{"compound": "ordered NbAs0.25P0.75", "space_group": "#9", "system": "50% unlike-species pairs, Cc ordering", "method": "DFT-r2SCAN", "remark": "doubtful: it includes the strain energy of another functional's geometry", "relative energy E_rel (reference: C2 ordering) [meV atom⁻¹]": -1.194}
{"compound": "ScInSi2O7", "space_group": "C2/m", "method": "DFT-PBE", "relative energy E_rel (reference: C2 ordering) [meV atom⁻¹]": -0.748}
{"compound": "Mg3Zn5O8", "space_group": "Pm", "method": "rigid-ion Morse (force field)", "relative energy E_rel (reference: C2 ordering) [meV atom⁻¹]": 0.595}
{"compound": "Li2TaNbO6", "space_group": "#15", "method": "DFT-PBEsol", "relative energy E_rel (reference: C2 ordering) [meV atom⁻¹]": -0.183}
{"compound": "Cd2Sn2AsP3", "space_group": "#42", "method": "DFT-PBEsol", "remark": "doubtful: it includes the strain energy of another functional's geometry", "relative energy E_rel (reference: C2 ordering) [meV atom⁻¹]": 21.59}
{"compound": "Sc3InGa2N6", "space_group": "C2/m", "system": "C2/m order with 53% unlike pairs", "method": "DFT-HSE06", "remark": "doubtful: it includes the strain energy of another functional's geometry", "relative energy E_rel (reference: C2 ordering) [meV atom⁻¹]": 0.513}
{"compound": "In2Ga2AlSb5", "space_group": "#21", "method": "PBEsol0", "remark": "doubtful: it includes the strain energy of another functional's geometry", "relative energy E_rel (reference: C2 ordering) [meV atom⁻¹]": 0.612}
{"compound": "ordered Sc0.5Ga0.5N", "space_group": "#166", "method": "DFT-PBE", "relative energy E_rel (reference: C2 ordering) [meV atom⁻¹]": -15.57}